Calculated properties

## CCHCHC(C)C(ads) → CCHCHCC(ads) + C(ads) on Ru(10$\bar{1}$5)
harmonic transition-state theory on optB88-vdW//rev-vdW-DF2 results
remark: the same calculation in rev-vdW-DF2 missed its lab check on barriers
decadic logarithm of the forward rate coefficient in s⁻¹ at 200 °C: 1.1
decadic logarithm of the forward rate coefficient in s⁻¹ at 300 °C: 3.3
decadic logarithm of the forward rate coefficient in s⁻¹ at 400 °C: 4.8
log10 of the reverse rate constant in s⁻¹ at 300 °C, per site at unit coverages: -5.2

## SiI3N(CH3)2 adsorbed on Si-terminated ZrSi2(021) (axes c < a < b)
detailed balance with unit sticking on optB88-vdW//rev-vdW-DF2 results
remark: the same calculation in rev-vdW-DF2 missed its lab check on binding energies; some starts fell apart, so it may be short-lived
log10 of the desorption rate constant in s⁻¹ at 200 °C: 6.8
log10 of the desorption rate constant in s⁻¹ at 300 °C: 8.7
log10 of the desorption rate constant in s⁻¹ at 400 °C: 10.1

## hydrogen interstitial defect in amorphous In-Ga-Zn oxide of metal composition In:Ga:Zn = 1:3:2
HSE06 (relaxed in HSE06) results
remark: a learned potential made the glass; not checked against measurements; leaves out levels buried in the valence band; some of its traps are shallow in r2SCAN, and may ionise in a larger cell
standard deviation over sites of the filled Kohn-Sham defect level (charge -1, as a hydroxyl beside two trapped electrons): 0.43 eV

## a-SiO$_{2}$ with a surface OH coverage of 4.1 per nm², Mo(CO)6 adsorbed on a full inhibitor layer of butanoic acid (bound by nPrCOOH + OH* → C4H7O2* + H2O; 3.4 per nm²), less one molecule per cell,, 1.45 nm² supercell, gas pressure 10 Pa
transition-state theory on ωB97M-V//r2SCAN+rVV10 results
remark: not checked against measurements; one patch of a glass that a learned potential made; the slab has a lower form; with estimated vibrations
log10 of the equilibrium fractional coverage by the intact molecule at 250 °C, ignoring reactions: -6.3